Computed values

According to vdW-DF2, MoO₂Cl₂ adsorbed on the clean Pt(111) surface (adsorbed without dissociation, 0.94/nm²) (remark: partly dissociated, with a bond stretched by over 18%) has a shortest adsorbate–surface Mo–Pt distance of 2.63 Å.